DFT results

When cobalt aluminate [Fd-3m, No. 227] is calculated with r²SCAN (remark: not the ground state), the formation enthalpy is -2.78 eV/atom. Experiment gives CoAl2O4 (Fd-3m) a formation enthalpy of -1948.9 kJ/mol (298 K).